Crystal & System & Functional & Remark & ²⁷Al Fermi contact coupling A$_{iso}$ [MHz] & ²⁷Al anisotropic hyperfine constant b (A∥ = a + 2b) [MHz] \\
\hline
corundum (alumina) & zirconium-nitrogen pair (ZrAl–NO), charge -1, spin 1/2, about C1 symmetry, nucleus: Al with 6 O at 1.84 to 2.00 Å, 3.47 Å from the atom with the most spin & HSE06 & the isotropic part lacks core polarization & 25.3 & 1.37 \\
wurtzite aluminum nitride & hydrogen-boron pair (H$_{\mathrm{i}}$–B$_{\mathrm{Al}}$), charge 0, spin 1/2, about Cs symmetry, nucleus: Al with 4 N at 1.87 to 1.90 Å, 4.78 Å from the atom with the most spin, mean of 2 alike & PBEsol on HSE06 geometries & this charge is never the stable one; the isotropic part lacks core polarization & 16.8 & 0.74 \\